DFT (PBEsol) run on KF2H (P63/mmc) finished: static relative permittivity = 4.5
r²SCAN+rVV10 run on AuCu₃O₂ (#3) finished: direction-averaged hole mass m_h (harmonic mean) = 0.394 m_0
PBEsol+DMFT run on PdPtF₆ (#148), under uniaxial strain of -0.5% in the [0001] direction finished: calculated E_gap = 2.24 eV
DFT (PBEsol) run on MgCd₂HgSe₄ (#156) finished: elastic stiffness constant C33 = 77.84 GPa, elastic stiffness constant C44 = 12.56 GPa, VRH Poisson's ratio = 0.369, longitudinal acoustic velocity (polycrystalline average) = 3.493 km s⁻¹, transverse acoustic velocity v_T in polycrystalline form = 1.593 km s⁻¹, elastic Debye temperature θ_D = 176.4 K
HSE06 hybrid DFT run on Zr₃Si₄C₇ (#160) finished: calculated E_gap = 1.40 eV
r²SCAN+SOC run on α′-Ag₃In (#221), shear strain of +3.38% between the [001] and [110] directions (remark: doubtful) finished: E_strained − E_unstrained = 0.895 meV per atom
rVV10 run on SnGeO₂ (#99) finished: lattice parameter a = 3.776 angstrom, c = 4.711 angstrom, density = 5.520 g/cm³, average nearest-neighbor distance ⟨d_NN⟩ = 2.164 angstrom, min. Sn–1NN distance = 2.248 angstrom, distance from Sn to its farthest first-shell neighbor = 2.248 angstrom
vdW-DF-C09 run on LuHBr₂ (#194) finished: direction-averaged hole mass m_h (harmonic mean) = 0.858 m_0
DFT (PBEsol) run on Ti₄CN₃ (#47) finished: electronic density of states near the Fermi level (within about 0.2 eV) = 0.385 states/eV per atom, polycrystalline shear modulus in the Voigt-Reuss-Hill approximation = 207.3 GPa, VRH-averaged elastic modulus E = 502.9 GPa, VRH Poisson's ratio = 0.213, longitudinal acoustic velocity (polycrystalline average) = 10.26 km s⁻¹, transverse acoustic velocity v_T in polycrystalline form = 6.199 km s⁻¹
r2SCAN meta-GGA run on antifluorite Mg₂C, biaxially strained by +2.25% in the (110) plane finished: calculated E_gap = 1.00 eV
DFT (PBEsol) run on Ni₂GaSb (#187) finished: cell volume per atom = 15.3 Å^3/atom
HSE06 hybrid DFT run on Cs₂CaI₄ (#139), +1.6% biaxial strain in (001), no Poisson relaxation finished: calculated E_gap = 4.70 eV
HSE06 hybrid DFT run on Pd2In3 (P-3m1), -2.4% biaxial strain in the (0001) plane (remark: doubtful: the k-mesh, or the interpolation on it, may be too coarse) finished: E_strained − E_unstrained = 10.21 meV per atom, avg. in-plane stress (+ = tension) = -3.241 GPa
PET-OMAD-S (machine-learned potential) run on BeHg5Se4Te2 (P3m1) (remark: without LO-TO splitting) finished: highest phonon wavenumber at q = 0 (without LO–TO splitting) = 459 cm-1
r2SCAN meta-GGA run on SrPdSb (P-6m2), +2% uniaxial strain along [1-100] finished: electronic density of states near the Fermi level (within about 0.2 eV) = 0.510 states/eV per atom, average Fermi velocity = 6.031 10⁵ m/s, E_strained − E_unstrained = 2.743 meV per atom, tension-positive uniaxial stress = 1.664 GPa
DFT (PBEsol) run on SrZn2PtGe (I4mm) finished: electronic density of states near the Fermi level (within about 0.2 eV) = 0.392 states/eV per atom, polycrystalline shear modulus in the Voigt-Reuss-Hill approximation = 30.63 GPa, VRH-averaged elastic modulus E = 81.70 GPa, elastic stiffness constant C11 = 132.3 GPa, elastic stiffness constant C12 = 29.76 GPa, elastic stiffness constant C13 = 74.32 GPa
DFT (PBEsol) run on HfTiNi₂Ge₄ (#99), at a pressure of 10 GPa (remark: without LO-TO splitting) finished: highest phonon wavenumber at q = 0 (without LO–TO splitting) = 302 cm-1
MS1 run on ScAl₅N₆ (#115) (remark: doubtful) finished: direction-averaged hole mass m_h (harmonic mean) = 1.257 m_0
DFT (PBEsol) run on InBN2 (P-4m2), +0.75% biaxial strain in the (110) plane finished: cell volume per atom = 10.0 Å^3/atom
HSE06 hybrid DFT run on Ti₂PdSi₂ (#71) finished: cell volume per atom = 14.8 Å^3/atom
DFT (PBEsol) run on Rh₂PtAl (#123) finished: bulk modulus = 248 GPa
HSE06 hybrid DFT run on ZrTiC (#12) finished: calculated E_gap = 0.00 eV
r2SCAN meta-GGA run on EuNi₃ (#166) (remark: without LO-TO splitting) finished: highest phonon wavenumber at q = 0 (without LO–TO splitting) = 281 cm-1
DFT (PBEsol) run on In₄AsPBi₂ (#82) finished: cell volume per atom = 31.8 Å^3/atom